Simulation summary

1. antiperovskite Co3InN(100): r2SCAN surface energy γ 1.35 J/m^2
2. LiH2SeI (space group P21): optB86b-vdW ΔE_f -0.47 eV per atom
3. CuAl2-type Zr2Rh: r2SCAN B_0 121 GPa
4. MoNiP2 (space group P63/mmc): r2SCAN G-modulus 117 GPa, E-modulus 293 GPa
5. Ba2Ni2Ir (space group R-3m): r²SCAN+rVV10 ΔE_f -0.14 eV per atom
6. ordered In0.25Al0.75As (space group P-43m), Ge_As defect: r²SCAN, against HSE06's band edges ionisation energy of the defect's deepest level with respect to the closer band edge 0.47 eV, acceptor CTL w.r.t. VBM 0.47 eV, classical carrier capture barrier ΔE_b 2.36 eV, E_peak of the acceptor emission 1.48 eV
7. Eu3HgO (space group Pm-3m), (110) surface: r2SCAN surface energy γ 0.70 J/m^2
8. SrMg3Cd8Zn4Te16 (space group I-4): HSEsol calculated VBM–CBM gap 1.98 eV
9. W3B2 (space group Cmmm): r2SCAN total magnetic moment per atom 0.00 μ_B/atom
10. AuW23N48 (space group P1): r2SCAN average volume per atom 20.2 A^3/atom
11. Li3CrV2O6 (space group C2/m): r2SCAN average volume per atom 8.8 A^3/atom
12. ordered GaSb0.5P0.5 (space group P-4m2): r²SCAN+rVV10 average volume per atom 24.0 A^3/atom